First-principles data

one-shot HSE06 on r²SCAN+rVV10 orbitals and geometries predicts that a free-standing (011) slab of monoclinic (P21/c) HfO$_2$ with 8 cation layers (after adsorption of 1 HCl per 37 Å² on each of the two surfaces) (remark: not checked against measurements; sensitive to the arrangement of H; the k-mesh can miss a band edge) has an E$_{vac}$ − E$_{CBM}$(bulk) averaged over both faces of 2.96 eV.
one-shot HSE06 on r²SCAN+rVV10 orbitals and geometries predicts that a free-standing (112) film of 8 cation layers cut from tetragonal (P42/nmc) ZrO2 (indexed on a 3.6 × 3.6 × 5.2 Å cell, with 3 HCl taken up on each face per 37 Å² cell) (remark: not checked against measurements; it may have no barrier to the lower form; sensitive to the arrangement of H; only metastable; the k-mesh can miss a band edge) has an E$_{vac}$ − E$_{CBM}$(bulk) averaged over both faces of 3.71 eV.
r²SCAN+rVV10 gives a free-standing (011) slab of monoclinic (P21/c) Hf$_{0.5}$Zr$_{0.5}$O$_2$ with 8 cation layers (Hf and Zr on alternate atomic planes, top and bottom surfaces each with 3 × (2 F in place of one O) per 38 Å² cell) (remark: not checked against measurements; the k-mesh can miss a band edge) an EA (bulk band edge, higher-vacuum-level surface) of 5.41 eV and an E$_{vac}$ − E$_{CBM}$(bulk) at the face with the lower vacuum level of 5.35 eV.